compound & symmetry & case & theory & result \\
\hline
Po$_2$S$_3$ & Pnma & - & r2SCAN+rVV10 & density 5.98 g/cm³; cohesive energy 2.80 eV/atom; states at Fermi level 0.027 per eV per atom \\
MnNaP$_2$O$_7$ & P1 & - & r2SCAN+U & largest atomic moment 3.37 μB; magnetisation 0.00 T; lead of parallel spins over the best other order -2 meV per magnetic atom \\
ThZn2 & P6/mmm & - & DFT-r2SCAN & net magnetic moment 0.00 μB/atom \\
EuB$_2$O$_3$F$_2$ & P31m & - & HSE06+D3 & calculated band gap 4.93 eV \\
Tl$_2$LaBa & Fm$\bar{3}$m & - & r2SCAN+rVV10 & shear modulus 16.1 GPa; Young's modulus 42.7 GPa \\
NaLuSi2O4(OH)4 & C2 & - & r2SCAN+rVV10 & net magnetic moment 0.00 μB/atom \\
Be$_{15}$B$_2$C$_7$ & R3m & - & DFT-r2SCAN & density 2.47 g/cm³; energy above competing phases 77 meV/atom; cohesive energy 5.30 eV/atom \\
CoNiK$_2$F$_6$ & P4/mmm & - & r2SCAN linear response & magnon bandwidth by linear response 102 meV; Curie-Weiss temperature by linear response -314 K; magnon speed by linear response 24.4 km/s; mean-field Néel temperature by linear response 342 K \\
V$_2$Ag$_6$O$_7$ & R$\bar{3}$ & - & r2SCAN+rVV10 & density 6.40 g/cm³; energy above competing phases 76 meV/atom; cohesive energy 4.49 eV/atom \\
MnGeTe$_2$ & P4/nmm & - & r2SCAN+rVV10 & calculated least direct gap 0.58 eV \\
KMo2O6 & P4/mmm & - & r2SCAN+U & density 4.73 g/cm³; energy above competing phases 77 meV/atom; states at Fermi level 0.11 per eV per atom \\
Na$_2$LiScO$_2$N$_6$ & C2/m & compare: mixture & RPBE & volume in RPBE 12.67 Å³ per atom; formation energy in RPBE -0.843 eV per atom \\